Compound	Case	Functional	Remark	Result
the gas-phase reaction GaFCl2 → GaFCl + Cl	-	ωB97M(2)//PBE0-D3(BJ)	not checked against measurements	bond dissociation enthalpy at 298 K 402.0 kJ/mol
gas-phase reaction Pd(thd)2 → Pd(thd) + thd	thd: 2,2,6,6-tetramethyl-3,5-heptanedionato	PBE0-D3(BJ)	not checked against measurements	bond dissociation enthalpy at 298 K 351.5 kJ/mol; entropy change of the reaction at 298 K and 1 bar 259 J/(mol K)
the gas-phase reaction PF4 → PF3 + F	-	ωB97M(2)//PBE0-D3(BJ)	-	bond dissociation enthalpy at 298 K 222.1 kJ/mol
gas-phase reaction HfF(OMe)3 → Hf(OMe)3 + F	-	ωB97M-V//PBE0-D3(BJ)	not checked against measurements	bond dissociation enthalpy at 298 K 664.7 kJ/mol; Gibbs free energy change of the reaction at 298 K and 1 bar 613 kJ/mol; Gibbs free energy change of the reaction at 500 K and 1 bar 577 kJ/mol; Gibbs free energy change of the reaction at 700 K and 1 bar 540 kJ/mol
the gas-phase reaction WCl(NH2)5 → WCl(NH2)4 + NH2	-	ωB97M-V//PBE0-D3(BJ)	not checked against measurements	bond dissociation enthalpy at 298 K 182.4 kJ/mol; Gibbs free energy change of the reaction at 298 K and 1 bar 127 kJ/mol; Gibbs free energy change of the reaction at 500 K and 1 bar 90 kJ/mol; Gibbs free energy change of the reaction at 700 K and 1 bar 53 kJ/mol
the gas-phase reaction GeCl3(OSiMe3) → GeCl3 + OSiMe3	-	ωB97M(2)//PBE0-D3(BJ)	not checked against measurements	bond dissociation enthalpy at 298 K 442.8 kJ/mol
the gas-phase reaction TeH(CF3) → TeH + CF3	-	CCSD(T)//PBE0-D3(BJ)	spin-orbit coupling is treated only roughly	bond dissociation enthalpy at 298 K 212.5 kJ/mol
the gas-phase reaction BiCl2(hmds) → BiCl2 + hmds	hmds: bis(trimethylsilyl)amido	CCSD(T)//PBE0-D3(BJ)	not checked against measurements	bond dissociation enthalpy at 298 K 273.9 kJ/mol
gas-phase reaction WCl5(NMe3) → WCl5 + NMe3	-	PBE0-D3(BJ)	this method missed its lab check; spin-orbit coupling is treated only roughly	bond dissociation enthalpy at 298 K 93.9 kJ/mol; entropy change of the reaction at 298 K and 1 bar 171 J/(mol K)
gas-phase reaction VCl3(OiPr) → VCl3 + OiPr	-	r2SCAN-D4//PBE0-D3(BJ)	not checked against measurements	bond dissociation enthalpy at 298 K 349.7 kJ/mol
the gas-phase reaction Ta(vinyl)Cl4 → TaCl4 + vinyl	-	ωB97M-V//PBE0-D3(BJ)	not checked against measurements	bond dissociation enthalpy at 298 K 252.2 kJ/mol; Gibbs free energy change of the reaction at 298 K and 1 bar 201 kJ/mol; Gibbs free energy change of the reaction at 500 K and 1 bar 166 kJ/mol; Gibbs free energy change of the reaction at 700 K and 1 bar 132 kJ/mol
the gas-phase reaction GeH3Cl → GeH3 + Cl	-	ωB97M-V//PBE0-D3(BJ)	-	bond dissociation enthalpy at 298 K 400.2 kJ/mol; Gibbs free energy change of the reaction at 298 K and 1 bar 361 kJ/mol; Gibbs free energy change of the reaction at 500 K and 1 bar 334 kJ/mol; Gibbs free energy change of the reaction at 700 K and 1 bar 308 kJ/mol
gas-phase reaction SiH3(GeH3) → SiH3 + GeH3	-	PBE0-D3(BJ)	-	bond dissociation enthalpy at 298 K 298.4 kJ/mol; entropy change of the reaction at 298 K and 1 bar 155 J/(mol K)
gas-phase reaction SiMe2Cl2 → SiMeCl2 + Me	-	CCSD(T)//PBE0-D3(BJ)	-	bond dissociation enthalpy at 298 K 389.7 kJ/mol
gas-phase reaction GaPhCl2 → GaCl2 + Ph	-	ωB97M-V//PBE0-D3(BJ)	not checked against measurements	bond dissociation enthalpy at 298 K 359.3 kJ/mol; Gibbs free energy change of the reaction at 298 K and 1 bar 304 kJ/mol; Gibbs free energy change of the reaction at 500 K and 1 bar 264 kJ/mol; Gibbs free energy change of the reaction at 700 K and 1 bar 225 kJ/mol
gas-phase reaction MoCl5(hmds) → MoCl5 + hmds	hmds: bis(trimethylsilyl)amido	PBE0-D3(BJ)	not checked against measurements	bond dissociation enthalpy at 298 K 138.1 kJ/mol; entropy change of the reaction at 298 K and 1 bar 230 J/(mol K)
gas-phase reaction AlCl(NMe2)2 → AlCl(NMe2) + NMe2	-	r2SCAN-D4//PBE0-D3(BJ)	not checked against measurements	bond dissociation enthalpy at 298 K 347.4 kJ/mol
gas-phase reaction AsH2(SH) → AsH2 + SH	-	ωB97M-V//PBE0-D3(BJ)	not checked against measurements	bond dissociation enthalpy at 298 K 251.4 kJ/mol; Gibbs free energy change of the reaction at 298 K and 1 bar 210 kJ/mol; Gibbs free energy change of the reaction at 500 K and 1 bar 181 kJ/mol; Gibbs free energy change of the reaction at 700 K and 1 bar 153 kJ/mol
gas-phase reaction Ru(vtms)(CO)4 → Ru(vtms)(CO)3 + CO	vtms: vinyltrimethylsilane	r2SCAN-D4//PBE0-D3(BJ)	this method missed its lab check	bond dissociation enthalpy at 298 K 136.7 kJ/mol
the gas-phase reaction Hf(hmds)(OMe)3 → Hf(OMe)3 + hmds	hmds: bis(trimethylsilyl)amido	PBE0-D3(BJ)	not checked against measurements	bond dissociation enthalpy at 298 K 452.1 kJ/mol; entropy change of the reaction at 298 K and 1 bar 240 J/(mol K)
gas-phase reaction P(OEt)3 → P(OEt)2 + OEt	-	r2SCAN-D4//PBE0-D3(BJ)	not checked against measurements	bond dissociation enthalpy at 298 K 356.1 kJ/mol
gas-phase reaction HfH(NMe2)3 → Hf(NMe2)3 + H	-	ωB97M-V//PBE0-D3(BJ)	not checked against measurements	bond dissociation enthalpy at 298 K 354.4 kJ/mol; Gibbs free energy change of the reaction at 298 K and 1 bar 319 kJ/mol; Gibbs free energy change of the reaction at 500 K and 1 bar 295 kJ/mol; Gibbs free energy change of the reaction at 700 K and 1 bar 271 kJ/mol
gas-phase reaction MoCpH(CO)3 → MoH(CO)3 + Cp	-	PBE0-D3(BJ)	not checked against measurements	bond dissociation enthalpy at 298 K 484.1 kJ/mol; entropy change of the reaction at 298 K and 1 bar 213 J/(mol K)
gas-phase reaction HfCl3(OiPr) → HfCl2(OiPr) + Cl	-	ωB97M-V//PBE0-D3(BJ)	not checked against measurements	bond dissociation enthalpy at 298 K 512.6 kJ/mol; Gibbs free energy change of the reaction at 298 K and 1 bar 473 kJ/mol; Gibbs free energy change of the reaction at 500 K and 1 bar 445 kJ/mol; Gibbs free energy change of the reaction at 700 K and 1 bar 418 kJ/mol
the gas-phase reaction GeMe3Br → GeMe3 + Br	-	ωB97M(2)//PBE0-D3(BJ)	-	bond dissociation enthalpy at 298 K 380.4 kJ/mol
gas-phase reaction SnMe3(OiPr) → SnMe2(OiPr) + Me	-	r2SCAN-D4//PBE0-D3(BJ)	-	bond dissociation enthalpy at 298 K 256.9 kJ/mol
the gas-phase reaction IrCp(CO)(NH3) → IrCp(NH3) + CO	-	ωB97M(2)//PBE0-D3(BJ)	not checked against measurements	bond dissociation enthalpy at 298 K 286.0 kJ/mol
gas-phase reaction PbF4 → PbF3 + F	-	ωB97M-V//PBE0-D3(BJ)	-	bond dissociation enthalpy at 298 K 302.2 kJ/mol; Gibbs free energy change of the reaction at 298 K and 1 bar 258 kJ/mol; Gibbs free energy change of the reaction at 500 K and 1 bar 227 kJ/mol; Gibbs free energy change of the reaction at 700 K and 1 bar 197 kJ/mol
the gas-phase reaction Ru(iPrCp)2 → Ru(iPrCp) + iPrCp	-	ωB97M-V//PBE0-D3(BJ)	not checked against measurements; unsure, as CCSD(T) disagrees	bond dissociation enthalpy at 298 K 582.5 kJ/mol; Gibbs free energy change of the reaction at 298 K and 1 bar 508 kJ/mol; Gibbs free energy change of the reaction at 500 K and 1 bar 456 kJ/mol; Gibbs free energy change of the reaction at 700 K and 1 bar 404 kJ/mol
gas-phase reaction TeMeI → TeMe + I	-	ωB97M(2)//PBE0-D3(BJ)	spin-orbit coupling is treated only roughly	bond dissociation enthalpy at 298 K 166.1 kJ/mol
gas-phase reaction Sr(OtBu)2 → Sr(OtBu) + OtBu	-	r2SCAN-D4//PBE0-D3(BJ)	not checked against measurements	bond dissociation enthalpy at 298 K 367.4 kJ/mol
gas-phase reaction Si(NMe2)3(OMe) → Si(NMe2)3 + OMe	-	PBE0-D3(BJ)	not checked against measurements	bond dissociation enthalpy at 298 K 473.2 kJ/mol; entropy change of the reaction at 298 K and 1 bar 190 J/(mol K)